Q: What does r2SCAN+U give for delafossite CuYO2 (R-3m, #166)?
A: The theoretical lowest direct bandgap is 3.47 eV.